compound & space group & method & first-shell ⟨d⟩ at the Ge site [Å] \\
\hline
Ge$_{7}$C & Cm & r²SCAN & 2.366 \\
Sr$_{2}$ZnGe$_{3}$ & Cm & GGA-PBEsol & 2.929 \\